Simulation summary

Compound, Symmetry, Case, Functional, Remark, Result, expt.
AsGaInN, "R3m, no. 160", -, PET-MAD-S 1.6 (machine-learned potential), -, bulk modulus B0 89 GPa, -
(001)-oriented Ir₂Pd₃ surface, "Immm, no. 71", d_slab = 20.3 Å, vdW-DF-cx, -, electron work function 4.93 eV, -
(001)-oriented KNaTe surface, "Pnma, no. 62", d_slab = 4.7 Å, PBE+D4, doubtful: it includes the strain energy of another functional's geometry, specific surface energy 0.28 J m-2, -
Cu, Fm-3m, "(111) surface, 12.6 Å film", DFT-r2SCAN, doubtful: it includes the strain energy of another functional's geometry, specific surface energy 1.51 J m-2, Cu (Fm-3m): mean surface energy = 1.65 J/m² (solid-vapor)
titanium trisulfide (TiS₃), "P2₁/m, no. 11", "ultrathin sheet, 1 ML", DFT-HSE06, -, ionisation energy 5.85 eV, -
(010)-oriented Mo₂TaW surface, "Cmm2, no. 35", d_slab = 6.8 Å, DFT-PBE, -, specific surface energy 2.92 J m-2, -
LaRbS₂, "R3̄m, no. 166", "neutral La-on-Rb antisite, biaxially strained by -2% in the (0001) plane, cell of 28 atoms", rSCAN, doubtful, net spin magnetic moment per cell 0.253 Bohr magnetons; highest spin magnetic moment among all atomic sites 0.046 Bohr magnetons, -
CNNb₂, "P3̄m1, no. 164", "neutral N monovacancy (site 2 of 2), 48-atom host supercell", DFT-PBEsol, -, density of states within about 0.4 eV of the Fermi energy 0.435 states/eV per atom, -
spinel zinc indate, -, "neutral Zn monovacancy, 28-atom host supercell", DFT-PBEsol, -, net spin magnetic moment per cell 2 Bohr magnetons; highest spin magnetic moment among all atomic sites 0.350 Bohr magnetons, -
bismuth telluride (Bi₂Te₃), "R3̄m, no. 166", "ultrathin sheet, 2-layer stack", PBE+D3(BJ), -, cleavage energy 0.46 J m-2, -
SnGeO4, P21/c, "(001) surface, 5.1 Å film", rigid-ion Morse (force field), -, specific surface energy 1.89 J m-2, -
BaTiO3, Amm2, "neutral O vacancy (next to 1 Ti), 30-atom cell", DFT-PBE, "doubtful: the moment doesn't fit the electron count, so bands are partly filled on this k-mesh", net spin magnetic moment per cell 1.231 Bohr magnetons; highest spin magnetic moment among all atomic sites 0.117 Bohr magnetons, -
HSi₃, -, "ultrathin sheet, bromine replacing the outermost hydrogen", DFT-PBEsol, -, mean nearest-neighbor separation 2.284 Å; separation of the outermost nuclei along the surface normal 11.52 Å; nearest-neighbor distance between a substituted site and the rest of the film 2.225 Å, -
Li3PS2Se2, Fmm2, "neutral Se-on-S antisite, 32-atom cell, from the pure elements", DFT-PBE, -, ΔEf 0.33 eV, -
(010)-oriented GeSi₃Sn₂ surface, "Cm, no. 8", H-capped slab of thickness 8.2 Å, DFT-PBE, -, ionisation energy 4.56 eV, -
(112̄0)-oriented Co₂Ni₂Pt surface, "R3m, no. 160", d_slab = 7.7 Å, DFT-PBE, -, electron work function 4.24 eV, -